## the gas-phase reaction SnCl3(dmae) → SnCl3 + dmae, dmae: 2-dimethylaminoethoxo
PBE0-D3(BJ) results
Sn-O distance to the leaving ligand in the reactant: 1.973 Å
Sn-N distance to the leaving ligand in the reactant: 2.382 Å
total Wiberg-Mayer bond order to the leaving ligand: 0.99
Bader charge on the leaving ligand in the reactant: -0.47 e
electronic dissociation energy to unrelaxed fragments: 393 kJ/mol

## beta-Si3N4, germanium substitutional on silicon (Ge_Si), total spin moment of 0 μB in the 0 charge state and 1 μB in the -1 charge state
DFT-HSE06 results
remark: one charge is never the lowest (negative U); from an extrapolated curve; such barriers missed their lab check, and real ones can be far lower
classical capture barrier from the configuration-coordinate curves (electron capture at charge 0): 0.30 eV
Marcus capture barrier (electron capture at charge 0): 0.31 eV

## MoOCl2 bound to the silicon-terminated (10-11) face of hexagonal-phase MoSi2
rev-vdW-DF2 results
zero-point energy change on adsorption: 0.04 eV
net Bader charge on the adsorbate: -1.49 e
work function change on adsorption (one adsorbate per 1.07 nm²): 0.35 eV
highest harmonic wavenumber of the adsorbate: 615 cm-1

## Pd/h-BN free-standing monolayer with a pentagon-heptagon grain boundary, tilt angle 21.8°, homoelemental B-B bonds (one Pd atom)
r²SCAN+rVV10 results
remark: not checked against measurements
barrier to pass through the sheet from where it lands (from above): 3.75 eV
barrier to pass through the sheet from where it lands (from below): 3.47 eV

## non-crystalline In–Ga–Zn oxide with [In]:[Ga]:[Zn] = 10:1:1, O atom (bonded to 3 In at 2.09 to 2.30 Å), melt-quench model no. 4, without defects
DFT-r2SCAN results
remark: such values missed their lab check; a learned potential made the glass
quadrupole coupling C_Q of ¹⁷O: 5.03 MHz
field-gradient asymmetry η: 0.69

## indium gallium oxide (amorphous, 1 In per 5 Ga), In atom (neighbours O at 2.08, 2.08, 2.17, 2.22 and 2.29 Å; H at 2.38 Å; nearest metal Ga at 3.06 Å; 2.38 Å from the defect) at an O vacancy holding two H (charge +1; as H2; the missing O was bonded to 1 In and 2 Ga; nearest metals Ga at 1.9 Å, Ga at 2.2 Å, In at 2.4 Å, Ga at 3.3 Å and Ga at 3.6 Å)
DFT-r2SCAN results
remark: a learned potential made the glass; this form is never the stable one in HSE06
net s spin on the atom (in its PAW sphere): 0.008 electrons
net p spin on the atom (in its PAW sphere): 0.009 electrons
net d spin on the atom (in its PAW sphere): 0.005 electrons

## reaction Ti(N(CH3)2)3Cp(g) + 1/2 [Al(N(CH3)2)3]2(g) + 15/2 H2(g) → TiAl(s) + 3 HN(CH3)2(g) + 3 CH3NCH2(g) + 5 CH4(g)
ωB97M(2) with measured sublimation enthalpies and rev-vdW-DF2's formation energy of the solid results
remark: the same calculation in ωB97M-V missed its lab check
reaction enthalpy at 298 K: 1.10 eV

## HfO2 (polar orthorhombic, No. 29) doped with Lu and Nb on 6.25% and 6.25% of the cation sites respectively, unstressed, one Hf28Lu2Nb2O64 special quasi-random structure, single-domain, long axis labelled 1, positive 3 along the polarization relative to the fluorite parent phase
DFT-PBEsol results
remark: not checked against measurements
piezoelectric constant d33: -1.9 pm/V
piezoelectric constant d31: -3.1 pm/V
piezoelectric constant d32: -1.9 pm/V
piezoelectric constant d15: -2.7 pm/V
piezoelectric constant d24: 8.2 pm/V
piezoelectric constant d33,f of a clamped film (along c): -3.52 pm/V

## NH3-facilitated reaction of water with SiH(SiH3)2-SiH3 (a silicon cluster model) that breaks the Si–Si bond in aqueous solution, 3 additional explicit water molecules, 1 M etchant, associative mechanism
ωB97M-V/SMD//B3LYP-D4 results
remark: this method missed its lab check
electronic energy of the reactant complex relative to the separated reactants: -24.8 kJ/mol
electronic energy of the first transition state relative to the separated reactants (Si-O forms): 20.4 kJ/mol
electronic energy of the first intermediate relative to the separated reactants (adduct): 11.1 kJ/mol
electronic energy of the second transition state relative to the separated reactants (Si-Si breaks): 39.4 kJ/mol
electronic energy of the second intermediate relative to the separated reactants (with the bond broken and a new group on the center): 26.1 kJ/mol
electronic energy of the third transition state relative to the separated reactants (H transfer): 35.2 kJ/mol

## Al vacancy on the Al termination of C2/m-phase CuAl(11-1), β = 125° unit cell, top atoms displaced to the lowest-energy structure found in the original surface cell
PBEsol + transition-state theory with r²SCAN vibrations results
remark: the same calculation in r2SCAN missed its lab check on pure metals' adatoms; its lowest form is Al vacancy plus Al on Cu's site plus Cu on Al's site; another, rearranged cut of this plane is lower; this form of the face wouldn't be stable in equilibrium; the path runs obliquely to this direction
log10 of the defect's own diffusion coefficient in cm²/s at 300 °C (across [1-10]): -14.4
log10 of the surface mass-transport diffusivity δD in cm³/s at 100 °C (across [1-10], stoichiometric crystal): -34.4
log10 of the surface mass-transport diffusivity δD in cm³/s at 300 °C (across [1-10], stoichiometric crystal): -25.2
log10 of the surface mass-transport diffusivity δD in cm³/s at 400 °C (across [1-10], stoichiometric crystal): -22.7

## clean W(110) surface, MoOCl4 adsorbed on a full inhibitor layer of trimethoxy(propyl)silane (bound by Si(nPr)(OMe)3 → SiC5H13O2* + CH2O* + ½ H2; 2.0 per nm²), 1.48 nm² supercell, gas pressure 10 Pa
transition-state theory on optB88-vdW//r²SCAN+rVV10 results
remark: not checked against measurements; each molecule is taken to wait as the bound ion; the adsorbed precursor is ionized, so this holds only at about one per cell; with estimated vibrations
log10 of the equilibrium fractional coverage by the intact molecule, ignoring reactions (400 °C): 0.0

## K2Cs in P63/mmc, at the r2SCAN equilibrium geometry
DFT-r2SCAN results
product ρλ of resistivity and mean free path (constant mean free path, along a): 38.1 ×10⁻¹⁶ Ω m²
product ρλ of resistivity and mean free path (constant mean free path, along c): 34.8 ×10⁻¹⁶ Ω m²
product ρλ of resistivity and mean free path (constant mean free path, from the conductivity's mean over directions): 36.9 ×10⁻¹⁶ Ω m²

## gas-phase dissociative electron attachment e⁻ + Rh(Me-amd)(C2H4) → Rh(C2H4)⁻ + Me-amd, Me-amd: N,N'-dimethylacetamidinato
ωB97M-V//ωB97X-D3(BJ) results
remark: not checked against measurements; spin-contaminated
thermochemical threshold energy at 0 K: 2.75 eV

## non-crystalline In–Ga–Zn oxide with [In]:[Ga]:[Zn] = 1:4:1, Ga atom (neighbours O at 1.84, 1.88, 1.99 and 2.22 Å; nearest metal Ga at 2.82 Å; 1.76 Å from the defect) at an O vacancy (charge +1; the missing O was bonded to 3 Ga; nearest metals Ga at 1.6 Å, Ga at 1.8 Å, Ga at 2.4 Å, Ga at 3.6 Å and Ga at 3.7 Å)
HSE06 on r²SCAN geometries results
remark: a learned potential made the glass; this form is never the stable one in HSE06
net s spin on the atom (in its PAW sphere): 0.043 electrons
net p spin on the atom (in its PAW sphere): 0.068 electrons
net d spin on the atom (in its PAW sphere): 0.018 electrons

## elementary step MoO2F* + * → MoO2* + F* on Mo(321)
rev-vdW-DF2 results
remark: this method puts whole depositions too far uphill
reaction energy (each species adsorbed separately): -0.98 eV

## Hf0.5Zr0.5O2 (polar orthorhombic, No. 29) doped with In and Ta on 6.25% and 6.25% of the cation sites respectively, σ = 0, Hf14Zr14In2Ta2O64 SQS (one configuration), lowest path found for P reversal of 32 f.u., no constraint on the path
r²SCAN+rVV10 results
volume per cation site (at the transition state): 33.14 Å³
calculated band gap (at the transition state): 4.19 eV

## amorphous InGaZnO4 (cooled at 270 K/ps), Zn atom (bonded to 5 O; 3.33 Å from the defect) at an O vacancy holding one H (charge -1; as H on metal; the missing O was bonded to 1 In, 1 Ga and 2 Zn; nearest metals Zn at 1.7 Å, Zn at 1.8 Å, Ga at 1.8 Å, In at 2.6 Å and Zn at 3.3 Å)
DFT-r2SCAN results
remark: not checked against measurements; a learned potential made the glass; it may ionize in a larger cell; metals trap two of the electrons, and in HSE06 such forms are almost never as stable as charge +1; without the cell's charged background, about 0.2 eV higher per unit of positive charge; with the core hole its sign may differ
initial-state Zn 1s binding-energy shift (relative to its element's mean in the defect-free film): -0.46 eV
initial-state Zn 1s binding-energy shift (relative to the same atom without the defect): -0.11 eV

## Si3Ge (P-4m2) with Sb on 12.5% of the Ge sites (1.5×10²¹ cm⁻³), ordered alloy, periodic array of neutral dopants, at the undoped r2SCAN lattice, no spin-orbit coupling
TASK on r²SCAN geometries results
remark: the same calculation in HSE06 missed its lab check
calculated change in the band gap on doping (between the host-like band edges): -0.183 eV

## cleavage of adsorbed SiHCl2 into adsorbed SiHCl and one Cl adatom on the Si-terminated (021) face of TiSi2 in the C49 structure (lattice constants ordered a < c < b)
rev-vdW-DF2 results
remark: not checked against measurements
reaction energy (each species adsorbed separately): -0.45 eV

## gas-phase dissociative ionization e⁻ + Bi(vinyl) → Bi + C2H3⁺ + 2 e⁻
r²SCAN-D4//ωB97X-D3(BJ) results
remark: not checked against measurements
thermochemical threshold energy at 0 K: 10.80 eV

## bare NiAl (110) substrate, N atom (bonded to 2 C and Si) of intact adsorbed SiH(NMe2)3, adsorbate coverage of 1.08 per nm²
r²SCAN on r²SCAN+rVV10 geometries results
remark: at best metastable, as a reacted form is lower; the hole is probably overscreened in this small cell; a charge-transfer final state, so the main line may lie higher
Bader charge of N (with the core hole, counting its charge): -1.34 e
adsorbate's gain of Bader electrons with the core hole (which overstates the charge transfer): 0.58

## the gas-phase reaction CH3C(O)OH + SiF(OSiH3)3 → HF + Si(OSiH3)3(OC(O)(CH3)), second reactant: a molecular model of a fluoride; surface modeled: silica
ωB97X-D3(BJ) results
activation entropy at 298 K and 1 bar (from separated reactants, singlet path): -202.0 J/(mol K)
zero-point contribution to the activation enthalpy (from separated reactants, singlet path): -1.4 kJ/mol

## the gas-phase reaction Zn(tBu)2 → ZnH(tBu) + Me2C=CH2
transition-state theory on r²SCAN-D4//PBE0-D3(BJ) results
remark: not checked against measurements
log10 of the high-pressure rate constant in s⁻¹ (200 °C): -5.2
log10 of the high-pressure rate constant in s⁻¹ (300 °C): -1.9
log10 of the high-pressure rate constant in s⁻¹ (400 °C): 0.5

## HCOOH on chlorinated rutile TiO2(110) (2.6 terminal Cl and 2.6 bridging Cl per nm²), adsorbed as the whole molecule, 0.87 per square nanometre
RPBE-D3//r²SCAN+rVV10 results
remark: not checked against measurements; depends on the slab's thickness
adsorption energy (negative if bound): -1.03 eV